First-principles data

ThRh3(110) [Pm-3m] grown on CaMg2Bi2(0001) [P-3m1]
functional: r2SCAN+rVV10
remark: this method failed a lab check: work of separation
interface separation energy: 2.62 J m-2

Bi2Te3(0001) [R-3m] grown on Zn2SiO4(21-31) [R-3]
functional: r2SCAN+rVV10
interface separation energy: 0.417 J m-2
shortest distance across the interface: 2.68 Å
interfacial dipole: -0.980 eV

Pm-3m TiTc(100) on Fm-3m SrS(100)
functional: r2SCAN+rVV10
remark: this method failed a lab check: work of separation
interface separation energy: 1.48 J m-2

SrTiO3(110) [Pm-3m] grown on La2Zr2O7(110) [Fd-3m]
functional: r2SCAN+rVV10
interface separation energy: 1.03 J m-2
shortest distance across the interface: 1.99 Å
interfacial dipole: 0.784 eV